DFT results

Within r2SCAN meta-GGA, O-deficient site (V_O) with added H close to the a-HfO₂/a-InGa₃Zn₂O₈ interface (0.2 Å into the amorphous HfO2 from interface 1) (remark: one site in one model; shallow levels aren't counted; the passivant doesn't stay bonded at the defect; its depth differs with its charge) is found to have a stable charge q between the valence and conduction band edges of a-InGa₃Zn₂O₈ of 3 e.
hydrogen interstitial near the heterointerface of an amorphous Al₂O₃ film on amorphous InGa₃Zn₂O₈ (0.9 Å into the amorphous InGa3Zn2O8 from interface 1, bonded to 1 O at charge +1, bonded to 1 Ga + 1 Zn at charge -1) was studied in r2SCAN meta-GGA (remark: one site in one model; shallow levels aren't counted), where its stable charge q between the valence and conduction band edges of a-InGa₃Zn₂O₈ equals 1 e.